1. Ta₂O₅ in Cmmm, +1.6% biaxial strain in the (001) plane: PET-OMAD-S (machine-learned potential) strain-induced change in total energy 11.86 meV atom⁻¹, direction-averaged in-plane stress σip (positive for tension) 8.296 GPa